First-principles data

Calculations on Ag3 Au1 In1 Ni1 (#187) with LDA yield a density of states within about 0.2 eV of the Fermi energy of 0.439 states/eV per atom.
With PBEsol, we obtain for Pt2 Sr1 Zn3 (#63) a calculated band gap of 0.00 eV.